Computed values

At the PET-OMat-S (machine-learned potential) level, the (11-20) surface plane of rhombohedral Pb$_4$S$_5$Sn in #166 (film thickness 4.2 Å) shows a surface energy of 0.15 J/m².